Compound & Case & Functional & Remark & ΔE_ads for the molecularly adsorbed state (negative = stable) [eV] \\
\hline
clean (0001) facet of Ru & (benzene)(1,3-cyclohexadiene)ruthenium adsorbed on a full inhibitor layer of acetic acid (bound by AcOH → C2H3O2* + ½ H2; 7.6 per nm²), less one molecule per cell,, supercell area of 1.57 nm² & r2SCAN+rVV10 & not checked against measurements & -0.54 \\
bare TiN(100) surface & bis(cyclopentadienyl)ruthenium adsorbed on a full inhibitor layer of 3-hexyne (bound by hexyne → C6H9* + ½ H2; 2.8 per nm²), less one molecule per cell,, supercell area of 1.78 nm² & optB88-vdW//r2SCAN+rVV10 & not checked against measurements & -1.04 \\
methylated a-SiO2 (SiOCH model) with 2.8 Si-CH3 and 1.4 OH per nm² & RuO4 adsorbed on a full inhibitor layer of acetic acid (bound by AcOH + OH* → C2H3O2* + H2O; 0.7 per nm²), supercell area of 1.45 nm² & r2SCAN+rVV10 & not checked against measurements; one patch of a glass that a learned potential made; the slab may have a lower form & -0.61 \\
amorphous Si3N4 with 4.3×10¹⁴ cm⁻² NH2 and 4.3×10¹⁴ cm⁻² NH & (cyclopentadienyl)tris(dimethylamido)hafnium adsorbed on a full inhibitor layer of methanesulfonic acid (bound by MeSO3H + NH2* → CH3SO3* + NH3; 3.4 per nm²), supercell area of 1.16 nm² & HSE06-D3(BJ)//r2SCAN+rVV10 & not checked against measurements; one patch of a glass that a learned potential made; the slab has a lower form & -0.87 \\
clean (110) facet of W & Mo(CO)6 adsorbed on a full inhibitor layer of trimethoxy(propyl)silane (bound by Si(nPr)(OMe)3 → SiC5H13O2* + CH2O* + ½ H2; 2.0 per nm²), supercell area of 1.48 nm² & r2SCAN+rVV10 & not checked against measurements & -0.63 \\
amorphous Al2O3 with 7.2 OH per nm² & MoO2Cl2 adsorbed on a full inhibitor layer of acetic acid (bound by AcOH + OH* → C2H3O2* + H2O; 5.4 per nm²), less one molecule per cell,, 1.11 nm² cell & rev-vdW-DF2//r2SCAN+rVV10 & not checked against measurements; one patch of a glass that a learned potential made; the reference layer relaxed to a lower form; the slab has a lower form & -0.89 \\
amorphous HfO2 with 6.7 OH per nm² & MoO2Br2 adsorbed, 1.19 nm² cell & ωB97M-V//r2SCAN+rVV10 & not checked against measurements; one patch of a glass that a learned potential made & -2.05 \\
clean (111) facet of Cu & Si2Cl6 adsorbed, supercell area of 0.88 nm² & rev-vdW-DF2//r2SCAN+rVV10 & this method missed its lab check on desorption; a lower, reacted state exists & -0.49 \\